DFT results

Ag2ZnSnS4 (#121) by the study of doping limits (r2SCAN, against HSE06's band edges) -> n-type Fermi-level pinning position below the conduction band edge 0.217 eV, Fermi-level limit for hole doping, measured upward from the top of the valence band 0.07 eV
MoSb3C8N8H20F24 (P1) by r2SCAN+rVV10 (remark: the magnetic order is undecided) -> maximum magnetic moment on an individual atom 0.51 Bohr magnetons, net magnetization 0.02 T, energy of the lowest non-ferromagnetic order relative to the ferromagnetic state 0.0 meV per magnetic atom